crystal & space group & system & theory & remark & result \\
\hline
monoclinic N6Y5Zr & C2/m, monoclinic & - & HSE06 hybrid DFT & - & average DOS within approximately ±0.4 eV of the Fermi level 0.113 states/eV per atom \\
2H-tantalum(IV) sulfide & - & P-on-S substitution (PS), substitution level 1/16 & optB88-vdW & doubtful: the cells may differ in a second way, such as a distortion that only some of them made, so their differences needn't come from the stated change & average DOS within approximately ±0.4 eV of the Fermi level 0.612 states/eV per atom \\
orthorhombic CrIr5Zn3 & Imm2, orthorhombic & - & DFT (PBEsol) & - & average DOS within approximately ±0.4 eV of the Fermi level 0.733 states/eV per atom; spin polarization around the Fermi energy 15.62 %; max. atomic spin moment ms 1.202 Bohr magnetons; E_mix (ref. CrIr8 and CrZn8, both I4/mmm) -22.45 meV per atom \\
tetragonal Al6AuBa & P4/mmm, tetragonal & neutral Al vacancy (VAl) (9-fold site), supercell size: 32 atoms & HSE06 hybrid DFT & - & average DOS within approximately ±0.4 eV of the Fermi level 0.243 states/eV per atom \\
tetragonal Fe2SnU2 & P4/mbm, tetragonal & In-on-Sn substitution (InSn), dopant: In, 25% & DFT (PBEsol) & doubtful: the average over energy may be far from the value at the Fermi level itself, and can even change the other way & average DOS within approximately ±0.4 eV of the Fermi level 1.358 states/eV per atom \\
rhombohedral GeNSc2 & R-3m, rhombohedral & neutral Ge vacancy (VGe), supercell size: 28 atoms & DFT (PBEsol) & - & average DOS within approximately ±0.4 eV of the Fermi level 0.384 states/eV per atom \\
tetragonal GeNbSc & I4/mmm, tetragonal & neutral Ge vacancy (VGe), supercell size: 30 atoms & HSE06 hybrid DFT & - & average DOS within approximately ±0.4 eV of the Fermi level 0.701 states/eV per atom \\
SrCaPt8B2 & P-31m & neutral Pt vacancy (6-fold site), 36-atom cell & DFT (PBEsol) & - & average DOS within approximately ±0.4 eV of the Fermi level 0.484 states/eV per atom \\
Bi2Te3-type diindium tritelluride & - & Cu-on-In substitution (CuIn), substitution level 1/14 & DFT-LDA & - & average DOS within approximately ±0.4 eV of the Fermi level 0.469 states/eV per atom \\
monoclinic La2MgY & C2/m, monoclinic & neutral antisite Mg on the Y sublattice (MgY), supercell size: 32 atoms & optPBE-vdW & - & average DOS within approximately ±0.4 eV of the Fermi level 1.311 states/eV per atom \\
tetragonal CuGe3Pd4Sr2 & P-4m2, tetragonal & neutral Pd vacancy (VPd) (site 2 of 3), supercell size: 30 atoms & DFT (PBEsol) & doubtful: it relaxed to a cell whose proportions differ from the given one's by over 8% & average DOS within approximately ±0.4 eV of the Fermi level 0.516 states/eV per atom \\
Cr2Rh & Fd-3m & - & r2SCAN meta-GGA & - & average DOS within approximately ±0.4 eV of the Fermi level 0.796 states/eV per atom \\